Computed values

rock-salt YTe in Fm-3m, no spin by r²SCAN+rVV10 -> formation enthalpy -1.53 eV/atom
Au₂YSi₂ in I4/mmm by r2SCAN -> formation enthalpy -0.60 eV/atom
Ni₂Mg₃Ge in Fd3̄m by r2SCAN -> formation enthalpy -0.30 eV/atom
TaSi₂ in I4/mmm by r2SCAN -> formation enthalpy -0.38 eV/atom; vs measured: TaSi2 (hexagonal, P6222): formation enthalpy = -119.2 kJ/mol
Fe₇Li₅O₁₂ in C2 by r²SCAN+U -> formation enthalpy -1.84 eV/atom
LiSc4Ge4 in Pnma by r2SCAN -> formation enthalpy -0.86 eV/atom
Zn3Ti2O7 in Cmc21 by r2SCAN -> formation enthalpy -2.42 eV/atom
Al₄ZrC₄ in P3̄m1 by r2SCAN -> formation enthalpy -0.39 eV/atom
SnY₃Se₂ in C2/c by r2SCAN -> formation enthalpy -1.68 eV/atom
BiAu₃Sr₂ in Pmmn, no spin by r2SCAN -> formation enthalpy -0.78 eV/atom
Y2Fe2Si2C in C2/m by PBEsol -> formation enthalpy -0.78 eV/atom
SnSr₂O₄ in Cmce by r2SCAN -> formation enthalpy -2.64 eV/atom
PbMnRh₂ in Fm3̄m by r2SCAN -> formation enthalpy -0.28 eV/atom
TlPt2Se3 in P-3m1 by r2SCAN -> formation enthalpy -0.52 eV/atom
AgLuBaSe₃ in Cmcm by r²SCAN+rVV10 -> formation enthalpy -1.75 eV/atom
Zr3Ni3Sb4 in I-43d by r2SCAN -> formation enthalpy -0.71 eV/atom
Sb2O3 in Fd-3m by HSE06+D3 -> formation enthalpy -1.29 eV/atom; vs measured: formation enthalpy = -336.8 kcal/mol for Sb4O6, or -1.461 eV/atom (senarmontite, cubic, 298 K)
Y₂CaTe₄ in C2/m by HSE06 -> formation enthalpy -1.73 eV/atom
beta-SnNa by r2SCAN -> formation enthalpy -0.26 eV/atom; vs measured: formation enthalpy = -12 kcal/mol (298 K)
BiLi₇O₆ in R3 by r²SCANh -> formation enthalpy -1.80 eV/atom
Cu₄MgNd in F4̄3m by r2SCAN -> formation enthalpy -0.18 eV/atom
YKGe₂O₆ in C2/c by HSE06 -> formation enthalpy -2.33 eV/atom
inverse spinel In₂MgS₄ in Imma by r²SCAN+rVV10 -> formation enthalpy -1.05 eV/atom
OsSr₂O₃ in Immm by r2SCAN -> formation enthalpy -2.14 eV/atom